{"formula": "zinc-blende AlP", "sg": "F4̄3m, no. 216", "case": "P vacancy, charge state +1, free-carrier scattering neglected, defect concentration 1 × 10²⁰ cm⁻³", "xc": "HSE06 (partly with r2SCAN force constants) + T-matrix and Boltzmann transport", "remark": "the same calculation in r2SCAN missed its lab check on dopants that give free carriers; the defect's scattering is probably a little low; a lower structure may have been missed; this charge state may not be the stable one; rough, as an atom is too loosely held to be harmonic", "relative lowering of the 300 K lattice thermal conductivity [%]": 68, "added lattice thermal resistivity Δ(1/κL) at 300 K [m K/kW]": 20}
{"formula": "gas-phase electron-impact dissociative ionization C₂F₅CN + e⁻ → CF₃⁺ + CF₂CN + 2e⁻", "case": "parent molecule: pentafluoropropionitrile", "xc": "CCSD(T)//ωB97X-D3(BJ)", "thermochemical threshold at 0 K [eV]": 12.85}
{"formula": "wurtzite Al₀.₈₃Sc₀.₁₇N doped with 12.5% Y on the cation sites", "case": "single-domain, fully relaxed Al₃₄Sc₈Y₆N₄₈ supercell, one special quasi-random structure", "xc": "HSE", "remark": "not checked against measurements", "33 component of the piezoelectric stress tensor e [C/m²]": 2.29, "31 component of the piezoelectric stress tensor e [C/m²]": -0.73, "15 component of the piezoelectric stress tensor e [C/m²]": -0.30, "e31,f [C/m²]": -2.01}
{"formula": "non-crystalline SiO₂ bearing 4.1 fluorine atoms per nm²", "case": "etch step (*O)2SiF2 + CH3F(g) → (*O)SiF3 + *OCH3 (CH3F breaking the Si-O back bond), attack on the 1.61 Å bond of the Si with pre-reaction bonds to F (1.56, 1.58 Å) and O (1.60, 1.61 Å), in a cell of 1.45 nm²", "xc": "transition-state theory on rev-vdW-DF2//r2SCAN+rVV10", "remark": "r2SCAN+rVV10 missed its lab check on barriers; one patch of a glass that a learned potential made; one site of one small amorphous model; the surface is metastable, as it has a lower form", "base-10 logarithm of the reaction rate in s⁻¹ per unoccupied site, starting from the gaseous reactant at 1 Torr and 25 °C": -32.2, "base-10 logarithm of the reaction rate in s⁻¹ per unoccupied site, starting from the gaseous reactant at 1 Torr and 250 °C": -17.5, "base-10 logarithm of the reaction rate in s⁻¹ per unoccupied site, starting from the gaseous reactant at 1 Torr and 600 °C": -9.5, "log10 of the rate constant in s⁻¹ for reaction from the adsorbed state at 25 °C": -27.1, "log10 of the rate constant in s⁻¹ for reaction from the adsorbed state at 250 °C": -10.8, "log10 of the rate constant in s⁻¹ for reaction from the adsorbed state at 600 °C": -2.1}
{"formula": "bare (110)-oriented tungsten surface", "case": "surface W atom (bonded to 10 W, and to P of the adsorbate; level with the adsorbate-free surface's top heavy atom; one of 2 alike) beside reacted PH3 (split into HP (on W) and 2 × H (on W)), surface coverage 0.88 nm⁻²", "xc": "PBEsol ΔSCF on r2SCAN+rVV10 geometries", "remark": "its lab check passed, but had no case like this; other products may be lower", "W 4f7/2 core-level binding energy relative to EF (calibrated against one experimental peak) [eV]": 31.15, "W 4f7/2 binding energy shift relative to the substrate peak [eV]": -0.24}
{"formula": "4H-SiC", "case": "Mg on the Si site, quasi-cubic Si site, spin moment 3 μB in charge state +1 and 2 μB in charge state 0", "xc": "HSE", "remark": "such values missed their lab check", "Franck–Condon relaxation energy in charge state +1 after a vertical transition from charge state 0 [eV]": 0.30, "Huang-Rhys parameter for charge state +1, from the relaxed geometry of charge state 0": 4.4, "effective vibrational quantum ħΩ at charge +1 along the generalized coordinate Q between charge states +1 and 0 [meV]": 57, "Franck–Condon relaxation energy in charge state 0 after a vertical transition from charge state +1 [eV]": 0.33, "Huang-Rhys parameter for charge state 0, from the relaxed geometry of charge state +1": 4.5, "effective vibrational quantum ħΩ at charge 0 along the generalized coordinate Q between charge states +1 and 0 [meV]": 63}
{"formula": "cubic zinc-blende Al₀.₆₇Sc₀.₃₃N with 4.17% of the cations substituted by In", "case": "relaxed lattice parameters and positions (zero stress), one Al₃₀Sc₁₆In₂N₄₈ SQS, no configurational averaging", "xc": "HSE06 on r2SCAN+rVV10 geometries", "remark": "not checked against measurements", "E_VBM − E_VBM(wurtzite), aligned at the anions [eV]": -0.21, "ΔCBM vs. wurtzite, anion alignment [eV]": -0.72}
{"formula": "gas-phase reaction In(NiPr2)3 → In(NHiPr)(NiPr2)2 + propene", "xc": "ωB97M(2)//PBE0-D3(BJ)", "remark": "not checked against measurements", "enthalpy change of the reaction at 298 K [kJ/mol]": 58.7}
{"formula": "Cu", "sg": "Fm3̄m, no. 225", "case": "tin impurity atom on the (111) facet, stepped (557) surface, unreconstructed, close-packed {100}-faceted steps, 12.4 Å terraces, atomic Sn adsorbed at fcc terrace sites 7.6 Å apart parallel to the step", "xc": "GGA-PBEsol", "height h above the ideal (unrelaxed) terrace [Å]": 2.03, "closest Sn-Cu contact [Å]": 2.57}
{"formula": "PCl3 adsorbed on bare anatase TiO2(101)", "case": "coverage 0.86 per nm², intact", "xc": "r2SCAN+rVV10", "remark": "at best metastable, as a reacted form is lower in r2SCAN+rVV10", "adsorbate net charge from Bader analysis [e]": 0.05, "shift in the local vacuum level above the surface upon adsorption [eV]": -0.37}
{"formula": "the reaction Ni(cyclo[CCHCHCHCH])(Cp)* → Ni(Cp)* + cyclo[CCHCHCHCH]* on Ni-terminated δ-Ni2Si(100) (axes b < a < c)", "xc": "optB88-vdW//rev-vdW-DF2", "remark": "this method puts whole depositions too far uphill", "reaction energy with each species adsorbed separately [eV]": 0.47}
{"formula": "amorphous In-Ga-Zn oxide (In:Ga:Zn = 2:3:1)", "case": "Ga atom (with a share of the trapped electrons; neighbours O at 1.88, 1.89, 1.96 and 2.02 Å; nearest metal In at 2.63 Å; 1.99 Å from the defect) at an O vacancy (charge 0; the missing O was bonded to 1 In and 2 Ga; nearest metals In at 1.4 Å, Ga at 2.0 Å, Ga at 2.5 Å, Zn at 3.5 Å and Ga at 3.5 Å)", "xc": "HSE06 ΔSCF on r2SCAN geometries", "remark": "not checked against measurements; a learned potential made the glass", "EB(Ga 2p) − ⟨EB(Ga 2p, defect-free film)⟩ [eV]": -0.78}
{"formula": "NH₂/H-terminated AlN(101̄0) (one NH₂ on each surface Al, one H on each surface N)", "case": "band of the scissor of NH2 bonded to Al (2 modes per cell) at the reacting site before the step N-H* + SiMe3(NMe2) → N-SiMe3* + HNMe2, slab model with a cell area of 0.9 nm²", "xc": "GGA-PBEsol", "remark": "not checked against measurements", "surface-normal component of the infrared intensity per cell [km/mol]": 31}
{"formula": "single gas-phase pair of neutral H and In atoms", "case": "lowest state identified, spin-unrestricted SCF", "xc": "scalar-relativistic r2SCAN", "expectation value of the S² operator with the atoms 0.6 Å apart": 2.00, "expectation value of the S² operator with the atoms 0.7 Å apart": 2.00, "expectation value of the S² operator with the atoms 0.8 Å apart": 2.00, "expectation value of the S² operator with the atoms 0.9 Å apart": 0.00, "expectation value of the S² operator with the atoms 1 Å apart": 0.00, "expectation value of the S² operator with the atoms 1.1 Å apart": 0.00}
{"formula": "amorphous-phase InGaZnO₄", "case": "Zn atom (neighbours O at 1.91, 1.95, 1.98 and 2.02 Å; H at 1.76 Å; nearest metal Zn at 2.89 Å; 1.76 Å from the defect) at interstitial H (charge 0; as H on metal; nearest metals Zn at 1.8 Å, Zn at 2.4 Å, Ga at 2.4 Å, In at 2.5 Å and In at 2.9 Å)", "xc": "HSE06 on r2SCAN geometries", "remark": "a learned potential made the glass; the isotropic part lacks core polarization; this form is never the stable one in HSE06", "isotropic HFCC of ⁶⁷Zn [MHz]": -52.7, "smallest-magnitude principal value of the ⁶⁷Zn hyperfine tensor [MHz]": -35.6, "zinc-67 principal hyperfine parameter A of intermediate magnitude [MHz]": -55.6, "⁶⁷Zn hyperfine tensor eigenvalue of greatest magnitude [MHz]": -66.7}
{"formula": "gaseous [GaHCl2]2", "xc": "PBE0-D3(BJ)", "r(Ga-H) between the central atom and the ligand [Å]": 1.527, "shortest Ga-Cl bond length (center to ligand) [Å]": 2.126, "longest Ga-Cl bond length, centre to ligand [Å]": 2.336, "central Ga atomic charge from intrinsic atomic orbitals [e]": 0.67, "net atomic charge of the central gallium atom by Bader partitioning [e]": 1.48, "M–M distance, where M is the central atom [Å]": 3.294}
{"formula": "amorphous HfO₂ surface with OH at an areal density of 6.7 nm⁻²", "case": "C atom (bonded to H and 2 C; one of 5 alike) of intact adsorbed aniline, surface coverage 0.84 nm⁻²", "xc": "PBEsol ΔSCF on r2SCAN+rVV10 geometries", "remark": "not checked against measurements; one small patch, and a learned potential made the glass", "core-level C 1s binding-energy shift (relative to C bonded to H and 2 C in gaseous aniline, 1.39 and 1.40 Å from its heavy neighbours) [eV]": -0.50}
{"formula": "Ru (0001), bare", "case": "reaction Ta(NtBu)(NMe2)3 → Ta(NMe2)3* + NtBu* (Ta(NtBu)(NMe2)3 = (tert-butylimido)tris(dimethylamido)tantalum), 1.01 nm² periodic slab model", "xc": "r2SCAN+rVV10", "remark": "this method missed its lab check on barriers; crowded by its periodic images", "activation energy from the adsorbed state [eV]": 0.80, "saddle-point energy relative to the isolated reactants [eV]": -3.22}
{"formula": "gaseous InH2(NMe3)⁺", "case": "singlet, cation of: dihydrido(trimethylamine)indium", "xc": "ωB97X-D3(BJ)", "ZPVE [eV]": 3.713}
{"formula": "(Ca, Ti)-codoped w-Al₀.₆₇Sc₀.₃₃N with Ca on 4.17% and Ti on 4.17% of cation sites", "case": "relaxed lattice parameters and positions (zero stress), one Al₂₈Sc₁₆Ti₂Ca₂N₄₈ SQS, no configurational averaging", "xc": "r2SCAN+rVV10", "effective number of nearest neighbors of Ca": 4.0, "mean interatomic distance from Ca to its bonded neighbors [Å]": 2.254, "effective number of nearest neighbors of N": 3.7, "mean interatomic distance from N to its bonded neighbors [Å]": 1.958}
{"formula": "gas-phase dissociative ionization e⁻ + BCl2(NMe2) → BCl2⁺ + NMe2 + 2 e⁻", "xc": "r2SCAN-D4//ωB97X-D3(BJ)", "remark": "not checked against measurements", "thermochemical threshold at 0 K [eV]": 12.44}
{"formula": "amorphous InGaZnO_x (In/Ga/Zn molar ratio 2/1/1)", "case": "O atom (of a hydroxyl; neighbours Zn at 2.04 Å (which has 4 O), Zn at 2.18 Å (4 O), In at 2.18 Å (6 O); H at 0.989 Å; 0.99 Å from the defect) at interstitial H (charge -1; as a hydroxyl; nearest metals In at 2.5 Å, Zn at 2.5 Å, In at 2.6 Å, In at 2.6 Å and Zn at 2.7 Å)", "xc": "r2SCAN ΔSCF", "remark": "a learned potential made the glass; metals trap two of the electrons, and in HSE06 such forms are almost never as stable as charge +1; without the cell's charged background, about 0.2 eV higher per unit of positive charge", "EB(O 1s) − ⟨EB(O 1s, defect-free film)⟩ [eV]": 1.46}
{"formula": "otherwise clean GaN(10-10), with one Al atom in the nearest like top site that isn't bonded to the site", "case": "reaction CH3* + H* → CH4(g) (recombinative desorption) at two bonded surface atoms (Ga-CH3 and N-H), 1.32 nm² simulation cell", "xc": "transition-state theory on ωB97M-V//r2SCAN+rVV10", "remark": "r2SCAN+rVV10 missed its lab check on barriers", "log10 k (k in s⁻¹) at 700 °C": 0.3, "log10 k (k in s⁻¹) at 900 °C": 2.5, "log10 k (k in s⁻¹) at 1100 °C": 4.1}
{"formula": "(2×1)-reconstructed Si(100) surface with each dimer atom capped by a single F", "case": "etch step (*Si)2(*SiF)SiF + F2(g) → (*Si)2SiF2 + *SiF2 (F2 breaking the Si-Si dimer bond; biaxially strained by +2%), lateral cell size: 1.23 nm²", "xc": "r2SCAN+rVV10", "length of the new Si-F bond in the product (shorter of two) [Å]": 1.58, "length of the new Si-F bond in the product (longer of two) [Å]": 1.58}
{"formula": "gaseous Pt(MeCp)", "case": "name: (methylcyclopentadienyl)platinum", "xc": "binary-encounter-Bethe (BEB) theory on Hartree-Fock orbitals with an ωB97M-V threshold", "remark": "not checked against measurements; Hartree-Fock's electronic state may differ from DFT's", "electron-impact TICS at 8 eV [Å²]": 0.150, "electron-impact TICS at 10 eV [Å²]": 0.858, "electron-impact TICS at 12 eV [Å²]": 2.25, "electron-impact TICS at 15 eV [Å²]": 4.61, "electron-impact TICS at 20 eV [Å²]": 8.97, "electron-impact TICS at 30 eV [Å²]": 15.1}
{"formula": "amorphous GaZnO_x (Ga/Zn = 1/5)", "case": "O atom (bonded to 3 Zn; to 4 Zn without the defect; 2.55 Å from the defect) at an O vacancy (charge +2; the missing O was bonded to 4 Zn; nearest metals Zn at 1.9 Å, Zn at 2.4 Å, Zn at 2.7 Å, Zn at 2.8 Å and Ga at 3.1 Å)", "xc": "r²SCAN", "remark": "such values missed their lab check; a learned potential made the glass; includes a lasting rearrangement of the glass", "C_Q (e²qQ/h) of ¹⁷O [MHz]": 3.74, "EFG asymmetry parameter η": 0.10}
{"formula": "organosilicate glass (SiCOH) with two methyl groups to three Si (modelled as Si27C18O45H54)", "case": "one Xe atom, at one cell's bottleneck, centred 1.74 Å from the nearest atom of the undisturbed glass, closest contact Xe to H 2.88 Å", "xc": "transition-state theory on r2SCAN+rVV10", "remark": "not checked against measurements; the glass is a bond-switching model; the top is approximate, as no saddle converged; uncertain by an order of magnitude or more; a real film may be far more permeable", "decadic logarithm of the gas permeability coefficient in mol·m⁻¹·s⁻¹·Pa⁻¹ for that cell at infinite dilution and 25 °C": -16.9, "decadic logarithm of the gas permeability coefficient in mol·m⁻¹·s⁻¹·Pa⁻¹ for that cell at infinite dilution and 200 °C": -15.8, "decadic logarithm of the gas permeability coefficient in mol·m⁻¹·s⁻¹·Pa⁻¹ for that cell at infinite dilution and 400 °C": -15.3}
{"formula": "Ir-Al compound IrAl", "sg": "Pm3̄m, no. 221", "case": "randomly distributed Ir vacancies, concentration 12% on the iridium sublattice, 6.1 per 100 sites overall", "xc": "GGA-PBEsol", "typical nearest-neighbour Ir–Ir separation [Å]": 2.94, "typical dNN(Ir→Al) [Å]": 2.55, "typical nearest-neighbour Al–Al separation [Å]": 2.86}
{"formula": "gas-phase reaction CoCp(CO) + Si(CH3)(OSiH3)3 → Co(Si(OSiH3)3)(CH3)Cp(CO)", "case": "second reactant: a molecular model of a methyl; surface modeled: a low-k organosilicate", "xc": "ωB97M-V//ωB97X-D3(BJ)", "remark": "not checked against measurements; another of the model's groups binds in the highest saddle, which may lie too low", "enthalpy barrier at 298 K with respect to the free reactants on the singlet potential energy surface [kJ/mol]": 58.0}
{"formula": "amorphous InGaZnO_x (In/Ga/Zn molar ratio 3/1/1)", "case": "O atom (bonded to 2 In and 1 Ga at 1.82 to 2.13 Å), undefected host, quenched structure no. 3", "xc": "r2SCAN with semicore states", "remark": "such values missed their lab check; a learned potential made the glass", "C_Q (e²qQ/h) of ¹⁷O [MHz]": 4.20}
{"formula": "gas-phase reaction Sn(iBu)Cl3 → SnCl3 + iBu", "xc": "PBE0-D3(BJ)", "bond strength as the dissociation enthalpy at T = 298 K [kJ/mol]": 268.0, "ΔS of reaction at T = 298 K and p = 1 bar [J/(mol K)]": 189}
{"formula": "the gas-phase dissociation GaF⁺ → Ga⁺ + F", "xc": "ωB97M-V//ωB97X-D3(BJ)", "remark": "not checked against measurements", "ΔE of dissociation at 0 K [eV]": 1.26}